{"formula": "Sc2C", "sg": "R-3m", "xc": "r2SCAN meta-GGA", "interband ε2 (3 eV)": 5.7, "interband ε2 (5 eV)": 6.5}
{"formula": "LaMg12", "sg": "I4/mmm", "xc": "r2SCAN meta-GGA", "interband ε2 (3 eV)": 7.0, "interband ε2 (5 eV)": 1.2}
{"formula": "WPd2Au", "sg": "R-3m", "xc": "r2SCAN meta-GGA", "interband ε2 (0.5 eV)": 70, "interband ε2 (0.75 eV)": 50, "interband ε2 (1 eV)": 39, "interband ε2 (1.25 eV)": 32, "interband ε2 (1.5 eV)": 26, "interband ε2 (2 eV)": 20}
{"formula": "CoNiZn2", "sg": "P4/mmm", "xc": "r2SCAN meta-GGA", "interband ε2 (3 eV)": 8.7, "interband ε2 (5 eV)": 9.7}
{"formula": "Au2TiAl", "sg": "Fm-3m", "xc": "r2SCAN meta-GGA", "interband ε2 (0.5 eV)": 23, "interband ε2 (0.75 eV)": 28, "interband ε2 (1 eV)": 28, "interband ε2 (1.25 eV)": 26, "interband ε2 (1.5 eV)": 16, "interband ε2 (2 eV)": 12}
{"formula": "Ba2La2Sb2O", "sg": "I4/mmm", "xc": "r2SCAN+rVV10", "interband ε2 (0.5 eV)": 21, "interband ε2 (0.75 eV)": 12, "interband ε2 (1 eV)": 5.6, "interband ε2 (1.25 eV)": 4.0, "interband ε2 (1.5 eV)": 5.5, "interband ε2 (2 eV)": 4.4}
{"formula": "Ca2Au2Pb", "sg": "P4/mbm", "xc": "r2SCAN meta-GGA", "interband ε2 (3 eV)": 6.0, "interband ε2 (5 eV)": 4.2}
{"formula": "Ti6RhTe2", "sg": "P-62m", "xc": "r2SCAN meta-GGA", "interband ε2 (3 eV)": 19, "interband ε2 (5 eV)": 7.4}
{"formula": "CeIr2B2C", "sg": "I4/mmm", "xc": "r2SCAN meta-GGA", "interband ε2 (3 eV)": 14, "interband ε2 (5 eV)": 9.3}
{"formula": "YbFe6Ge6", "sg": "P6/mmm", "xc": "r2SCAN meta-GGA", "interband ε2 (0.5 eV)": 60, "interband ε2 (0.75 eV)": 51, "interband ε2 (1 eV)": 37, "interband ε2 (1.25 eV)": 30, "interband ε2 (1.5 eV)": 29, "interband ε2 (2 eV)": 22}
{"formula": "Sr2Ag4In3", "sg": "Cmce", "xc": "r2SCAN meta-GGA", "interband ε2 (0.5 eV)": 105, "interband ε2 (0.75 eV)": 67, "interband ε2 (1 eV)": 41, "interband ε2 (1.25 eV)": 32, "interband ε2 (1.5 eV)": 20, "interband ε2 (2 eV)": 12}
{"formula": "Sr2AgIn3", "sg": "Cm", "xc": "r2SCAN meta-GGA", "interband ε2 (3 eV)": 11, "interband ε2 (5 eV)": 4.2}
{"formula": "Ca2PdAl", "sg": "R3m", "xc": "r2SCAN+rVV10", "interband ε2 (3 eV)": 2.3, "interband ε2 (5 eV)": 3.8}
{"formula": "Rh3Se8", "sg": "R-3", "xc": "r2SCAN meta-GGA", "interband ε2 (0.5 eV)": 6.9, "interband ε2 (0.75 eV)": 2.9, "interband ε2 (1 eV)": 4.8, "interband ε2 (1.25 eV)": 7.1, "interband ε2 (1.5 eV)": 12, "interband ε2 (2 eV)": 17}
{"formula": "SrAu2InGa", "sg": "P4/nmm", "xc": "r2SCAN meta-GGA", "interband ε2 (0.5 eV)": 98, "interband ε2 (0.75 eV)": 49, "interband ε2 (1 eV)": 37, "interband ε2 (1.25 eV)": 35, "interband ε2 (1.5 eV)": 27, "interband ε2 (2 eV)": 14}
{"formula": "Zr8C4O", "sg": "P-4m2", "xc": "r2SCAN meta-GGA", "interband ε2 (3 eV)": 10, "interband ε2 (5 eV)": 8.3}
{"formula": "Ni3Ga2Al", "sg": "P4/mmm", "xc": "r2SCAN meta-GGA", "interband ε2 (3 eV)": 9.0, "interband ε2 (5 eV)": 7.4}
{"formula": "Sc6Sb2P", "sg": "P-62m", "xc": "r2SCAN meta-GGA", "interband ε2 (0.5 eV)": 44, "interband ε2 (0.75 eV)": 28, "interband ε2 (1 eV)": 18, "interband ε2 (1.25 eV)": 19, "interband ε2 (1.5 eV)": 22, "interband ε2 (2 eV)": 14}
{"formula": "Ba2Pt4AuIn3", "sg": "P-4m2", "xc": "r2SCAN meta-GGA", "interband ε2 (0.5 eV)": 64, "interband ε2 (0.75 eV)": 35, "interband ε2 (1 eV)": 32, "interband ε2 (1.25 eV)": 22, "interband ε2 (1.5 eV)": 19, "interband ε2 (2 eV)": 11}
{"formula": "Sr2CaZn4Ga3", "sg": "P-4m2", "xc": "r2SCAN meta-GGA", "interband ε2 (0.5 eV)": 65, "interband ε2 (0.75 eV)": 38, "interband ε2 (1 eV)": 23, "interband ε2 (1.25 eV)": 17, "interband ε2 (1.5 eV)": 19, "interband ε2 (2 eV)": 22}
{"formula": "Zr2CrIn", "sg": "P4/mmm", "xc": "r2SCAN meta-GGA", "interband ε2 (3 eV)": 22, "interband ε2 (5 eV)": 11}
{"formula": "WIr8", "sg": "I4/mmm", "xc": "r2SCAN meta-GGA", "interband ε2 (3 eV)": 25, "interband ε2 (5 eV)": 8.8}
{"formula": "SrIrPdGa2", "sg": "I-4m2", "xc": "r2SCAN meta-GGA", "interband ε2 (3 eV)": 8.1, "interband ε2 (5 eV)": 4.3}
{"formula": "PtGeSb", "sg": "P2_1/c", "xc": "r2SCAN meta-GGA", "interband ε2 (3 eV)": 30, "interband ε2 (5 eV)": 10}
{"formula": "Ca3LaIr8", "sg": "P3m1", "xc": "r2SCAN meta-GGA", "interband ε2 (3 eV)": 14, "interband ε2 (5 eV)": 7.0}
{"formula": "Ba2Pd4GeBi3", "sg": "P-4m2", "xc": "r2SCAN+rVV10", "interband ε2 (3 eV)": 8.2, "interband ε2 (5 eV)": 6.9}
{"formula": "Hf2Mn3Ni", "sg": "R-3m", "xc": "r2SCAN meta-GGA", "interband ε2 (0.5 eV)": 38, "interband ε2 (0.75 eV)": 53, "interband ε2 (1 eV)": 36, "interband ε2 (1.25 eV)": 31, "interband ε2 (1.5 eV)": 27, "interband ε2 (2 eV)": 27}
{"formula": "Mg6PdSb2", "sg": "P-62m", "xc": "r2SCAN meta-GGA", "interband ε2 (3 eV)": 13, "interband ε2 (5 eV)": 5.7}
{"formula": "Ta2Nb5Ir", "sg": "I4/mmm", "xc": "r2SCAN meta-GGA", "interband ε2 (3 eV)": 18, "interband ε2 (5 eV)": 17}
{"formula": "Nb3AsS3", "sg": "P6_3/m", "xc": "r2SCAN meta-GGA", "interband ε2 (0.5 eV)": 30, "interband ε2 (0.75 eV)": 23, "interband ε2 (1 eV)": 13, "interband ε2 (1.25 eV)": 12, "interband ε2 (1.5 eV)": 14, "interband ε2 (2 eV)": 15}
{"formula": "CuGaAl4", "sg": "C2/m", "xc": "r2SCAN meta-GGA", "interband ε2 (3 eV)": 12, "interband ε2 (5 eV)": 3.3}
{"formula": "ScZrZn17", "sg": "R3m", "xc": "r2SCAN meta-GGA", "interband ε2 (0.5 eV)": 68, "interband ε2 (0.75 eV)": 62, "interband ε2 (1 eV)": 40, "interband ε2 (1.25 eV)": 29, "interband ε2 (1.5 eV)": 27, "interband ε2 (2 eV)": 29}